{"compound": "amorphous InGaZnO4 (cooled at 270 K/ps)", "system": "In atom (with a share of the trapped electrons; neighbours O at 2.10, 2.19 and 2.23 Å; nearest metal Zn at 2.65 Å; 2.6 Å from the defect) at interstitial H (charge -1; as a hydroxyl; nearest metals Ga at 2.4 Å, In at 2.6 Å, In at 2.6 Å, Zn at 3.0 Å and Ga at 3.2 Å)", "method": "DFT-r2SCAN", "remark": "not checked against measurements; a learned potential made the glass; it may ionize in a larger cell; metals trap two of the electrons, and in HSE06 such forms are almost never as stable as charge +1; includes a lasting rearrangement of the glass; without the cell's charged background, about 0.2 eV higher per unit of positive charge; with the core hole its sign may differ", "ΔEB(In 1s, initial state) with respect to the pristine-film In average [eV]": 0.14, "change in the atom's initial-state In 1s binding energy on introducing the defect [eV]": 0.24}